Within SG4, KTaSe2 (space group P63/mmc) (remark: without LO-TO splitting) is found to have a highest Γ-point phonon frequency of 270 cm^-1.
Within MACE-MPA-0 (machine-learned potential), C3Ge3Ta5Zr (space group #156) (remark: without LO-TO splitting) is found to have a highest Γ-point phonon frequency of 600 cm^-1.